DFT results

- AgBF5 in P4/n: HSE12s electronic DOS in a window of about ±0.4 eV centered on the Fermi energy 0.075 states/eV per atom
- tetragonal LaPtPdAl2 in P4/nmm, No. 129, neutral antisite Al on the Pt sublattice, 30-atom simulation cell: HSE06 electronic DOS in a window of about ±0.4 eV centered on the Fermi energy 0.510 states/eV per atom
- hexagonal NbAu2 in P6/mmm, No. 191, Ni-for-Au substitution, 1 out of 18: PBEsol electronic DOS in a window of about ±0.4 eV centered on the Fermi energy 0.335 states/eV per atom
- tetragonal TaCo2Al5 in I4/mmm, No. 139, neutral vacancy on the Ta sublattice, 40-atom simulation cell: r²SCAN electronic DOS in a window of about ±0.4 eV centered on the Fermi energy 0.299 states/eV per atom
- cubic CaAu7 in Fm-3m, No. 225, neutral interstitial Au, 32-atom simulation cell: HSE06 electronic DOS in a window of about ±0.4 eV centered on the Fermi energy 0.244 states/eV per atom
- hexagonal Co2Al5 in P63/mmc, No. 194, Sb-for-Al substitution (next to 6 Al and 6 Co), 1 out of 20: BEEF-vdW (remark: doubtful: the average over energy may be far from the value at the Fermi level itself, and can even change the other way) electronic DOS in a window of about ±0.4 eV centered on the Fermi energy 0.337 states/eV per atom
- Sc4CoPd2Zn in R-3m, neutral O interstitial, 32-atom cell: r²SCAN electronic DOS in a window of about ±0.4 eV centered on the Fermi energy 0.592 states/eV per atom
- trigonal La2Cu6P3 in P31m, No. 157, neutral antisite P on the Cu sublattice (7-fold site), 33-atom simulation cell: PBEsol electronic DOS in a window of about ±0.4 eV centered on the Fermi energy 0.346 states/eV per atom